Within r²SCAN+D3(BJ), Ta substituting for Nb (site 1 of 2) in Nb2WMoS8 in Pmm2 (1 in 8) is found to have a density of states within about 0.4 eV of the Fermi level of 0.394 states/eV per atom.
Within DFT (PBEsol), yttrium oxyselenide (Y₂O₂Se) in I4/mmm is found to have a static dielectric constant of 32.1.